We ran r2SCAN+rVV10 on Ba5InI4 (No. 87) and found that its electron occupation of the 5p subshell per iodine atom is 5.7 and its mean energy of the filled iodine 5p states measured from the Fermi level is -5.39 eV. When VFeRuZn (No. 216) is calculated with r²SCAN, the electron occupation of the 3d subshell per zinc atom is 9.9 and the mean energy of the filled zinc 3d states measured from the Fermi level is -7.32 eV. When Ni12Al3As (No. 123) is calculated with r²SCAN, the electron occupation of the 3d subshell per nickel atom is 8.9, the mean energy of the filled nickel 3d states measured from the Fermi level is -2.10 eV, the electron occupation of the 3p subshell per aluminum atom is 2.4, the mean energy of the filled aluminum 3p states measured from the Fermi level is -4.39 eV, the electron occupation of the 4s subshell per arsenic atom is 1.7 and the mean energy of the filled arsenic 4s states measured from the Fermi level is -12.58 eV. When TaPd (No. 129) is calculated with r²SCAN, the electron occupation of the 5d subshell per tantalum atom is 3.9, the mean energy of the filled tantalum 5d states measured from the Fermi level is -2.90 eV, the electron occupation of the 4d subshell per palladium atom is 9.1 and the mean energy of the filled palladium 4d states measured from the Fermi level is -3.98 eV. When AgCSO3F3 (R-3) is calculated with r2SCAN+rVV10, the electron occupation of the 2p subshell per oxygen atom is 4.8, the barycentre of the filled part of the O 2p band referenced to the valence band edge E_v is -4.02 eV, the electron occupation of the 2p subshell per fluorine atom is 5.1 and the barycentre of the filled part of the F 2p band referenced to the valence band edge E_v is -5.99 eV. When Tl5Nb2S4Cl9 (Immm) is calculated with r2SCAN+rVV10, the electron occupation of the 6s subshell per thallium atom is 1.9, the barycentre of the filled part of the Tl 6s band referenced to the valence band edge E_v is -4.12 eV, the electron occupation of the 6p subshell per thallium atom is 0.8, the electron occupation of the 4d subshell per niobium atom is 3.9, the electron occupation of the 3p subshell per sulfur atom is 4.1 and the barycentre of the filled part of the S 3p band referenced to the valence band edge E_v is -4.37 eV. When Fr4ZnSb2 (R-3m) is calculated with r2SCAN+rVV10, the electron occupation of the 3d subshell per zinc atom is 10, the barycentre of the filled part of the Zn 3d band referenced to the valence band edge E_v is -6.90 eV, the electron occupation of the 5s subshell per antimony atom is 1.8, the barycentre of the filled part of the Sb 5s band referenced to the valence band edge E_v is -7.94 eV, the electron occupation of the 5p subshell per antimony atom is 4.6 and the barycentre of the filled part of the Sb 5p band referenced to the valence band edge E_v is -0.79 eV. When Sn3(P2O7)2 (P21/c) is calculated with r²SCAN, the electron occupation of the 2p subshell per oxygen atom is 5.0 and the barycentre of the filled part of the O 2p band referenced to the valence band edge E_v is -3.74 eV. We ran r2SCAN+U on AgMnP2O7 (P21/c) and found that its electron occupation of the 4d subshell per silver atom is 9.9, its barycentre of the filled part of the Ag 4d band referenced to the valence band edge E_v is -1.02 eV, its electron occupation of the 3d subshell per manganese atom is 4.8, its barycentre of the filled part of the Mn 3d band referenced to the valence band edge E_v is -3.79 eV, its electron occupation of the 3p subshell per phosphorus atom is 1.1 and its barycentre of the filled part of the P 3p band referenced to the valence band edge E_v is -6.29 eV. When Ti2V4Ga3C3 (No. 15) is calculated with r²SCAN, the electron occupation of the 4p subshell per gallium atom is 2.3, the mean energy of the filled gallium 4p states measured from the Fermi level is -3.34 eV, the electron occupation of the 2p subshell per carbon atom is 3.3 and the mean energy of the filled carbon 2p states measured from the Fermi level is -4.36 eV. We ran r²SCAN on FeCoGe4 (I4/mcm) and found that its electron occupation of the 4p subshell per germanium atom is 2.7 and its mean energy of the filled germanium 4p states measured from the Fermi level is -4.39 eV. We ran r2SCAN+rVV10 on Pt2VSe6 (No. 11) and found that its electron occupation of the 5d subshell per platinum atom is 8.4, its mean energy of the filled platinum 5d states measured from the Fermi level is -4.27 eV, its electron occupation of the 3d subshell per vanadium atom is 3.7, its mean energy of the filled vanadium 3d states measured from the Fermi level is -2.18 eV, its electron occupation of the 4p subshell per selenium atom is 4.3 and its mean energy of the filled selenium 4p states measured from the Fermi level is -3.33 eV. We ran r²SCAN on kesterite Ag2ZnGeS4 (I-4) and found that its electron occupation of the 4d subshell per silver atom is 9.8, its barycentre of the filled part of the Ag 4d band referenced to the valence band edge E_v is -2.93 eV, its electron occupation of the 3d subshell per zinc atom is 10, its barycentre of the filled part of the Zn 3d band referenced to the valence band edge E_v is -6.65 eV, its electron occupation of the 4s subshell per germanium atom is 1.2 and its barycentre of the filled part of the Ge 4s band referenced to the valence band edge E_v is -10.58 eV. We ran r2SCAN+rVV10 on C10H10Cl2HgN6O2 (P-1) and found that its electron occupation of the 2p subshell per nitrogen atom is 3.6, its barycentre of the filled part of the N 2p band referenced to the valence band edge E_v is -4.72 eV, its electron occupation of the 1s subshell per hydrogen atom is 0.6, its barycentre of the filled part of the H 1s band referenced to the valence band edge E_v is -6.71 eV, its electron occupation of the 3p subshell per chlorine atom is 5.6 and its barycentre of the filled part of the Cl 3p band referenced to the valence band edge E_v is -1.60 eV. When Pa2NHSe2 (No. 72) is calculated with r²SCAN, the electron occupation of the 6d subshell per protactinium atom is 2.0, the mean energy of the filled protactinium 6d states measured from the Fermi level is -4.53 eV, the electron occupation of the 5f subshell per protactinium atom is 1.7, the mean energy of the filled protactinium 5f states measured from the Fermi level is -1.75 eV, the electron occupation of the 2p subshell per nitrogen atom is 3.7 and the mean energy of the filled nitrogen 2p states measured from the Fermi level is -4.34 eV. We ran r²SCAN on CrPd6Al (No. 65) and found that its electron occupation of the 3d subshell per chromium atom is 4.8, its mean energy of the filled chromium 3d states measured from the Fermi level is -1.85 eV, its electron occupation of the 4d subshell per palladium atom is 9.3, its mean energy of the filled palladium 4d states measured from the Fermi level is -2.83 eV, its electron occupation of the 3p subshell per aluminum atom is 2.0 and its mean energy of the filled aluminum 3p states measured from the Fermi level is -3.88 eV.